Simulation summary

compound, space group, theory, result
Sr2BiOsO6, C2/m, "PBEsol+DMFT at 600 K, paramagnetic", "DMFT instantaneous local magnetic moment 2.701 μB; DMFT local moment m_loc on long timescales 2.41 μB; Eg (DMFT, paramagnetic) 0.4 eV"
CrZrN2, Pnma, "PBEsol+DMFT at 600 K, paramagnetic", "DMFT instantaneous local magnetic moment 2.515 μB; DMFT local moment m_loc on long timescales 1.81 μB; Eg (DMFT, paramagnetic) 0.0 eV"
Ca5Cu6O12, P2/c, "PBEsol+DMFT at 600 K, paramagnetic", "DMFT instantaneous local magnetic moment 0.938 μB; DMFT local moment m_loc on long timescales 0.82 μB; Eg (DMFT, paramagnetic) 0.0 eV"
GdTiO3, Pnma, "PBEsol+DMFT at 600 K, paramagnetic", "DMFT instantaneous local magnetic moment 1.323 μB; DMFT local moment m_loc on long timescales 0.89 μB; Eg (DMFT, paramagnetic) 0.5 eV"
W2N3, Cm, "r2SCAN+DMFT at 600 K, paramagnetic", "DMFT instantaneous local magnetic moment 1.615 μB; DMFT local moment m_loc on long timescales 0.06 μB; Eg (DMFT, paramagnetic) 0.0 eV"
Sr2HfRuO6, I4/m, "PBEsol+DMFT at 600 K, paramagnetic", "DMFT instantaneous local magnetic moment 2.055 μB; DMFT local moment m_loc on long timescales 1.71 μB; Eg (DMFT, paramagnetic) 0.5 eV"
Ba2CaOsO6, Fm-3m, "PBEsol+DMFT at 600 K, paramagnetic", "DMFT instantaneous local magnetic moment 2.051 μB; DMFT local moment m_loc on long timescales 1.40 μB; Eg (DMFT, paramagnetic) 0.0 eV"
NaVO2, R-3m, "PBEsol+DMFT at 600 K, paramagnetic", "DMFT instantaneous local magnetic moment 2.133 μB; DMFT local moment m_loc on long timescales 1.91 μB; Eg (DMFT, paramagnetic) 0.8 eV"
Sr2RhO4, I4/mmm, "r2SCAN+DMFT at 600 K, paramagnetic", "DMFT instantaneous local magnetic moment 1.355 μB; Eg (DMFT, paramagnetic) 0.0 eV"
layered perovskite Sr2RuO4, I4/mmm, "r2SCAN+DMFT at 600 K, paramagnetic", "DMFT instantaneous local magnetic moment 1.741 μB; DMFT local moment m_loc on long timescales 0.89 μB; Eg (DMFT, paramagnetic) 0.0 eV"
CeCrN2, P2_1/c, r2SCAN+DMFT at 600 K with no 4f levels on tetravalent Ce, DMFT instantaneous local magnetic moment 2.594 μB; DMFT local moment m_loc on long timescales 1.99 μB
SrTcO3, Pnma, "r2SCAN+DMFT at 600 K, paramagnetic", DMFT instantaneous local magnetic moment 2.761 μB; DMFT local moment m_loc on long timescales 2.51 μB
Ba4Mo3O10, I4/mmm, "r2SCAN+DMFT at 600 K, paramagnetic", "DMFT instantaneous local magnetic moment 1.82 μB; DMFT local moment m_loc on long timescales 0.65 μB; Eg (DMFT, paramagnetic) 0.0 eV"
Ni4Ta2O9, P-3c1, "PBEsol+DMFT at 600 K, paramagnetic", "DMFT instantaneous local magnetic moment 1.911 μB; DMFT local moment m_loc on long timescales 1.87 μB; Eg (DMFT, paramagnetic) 3.8 eV"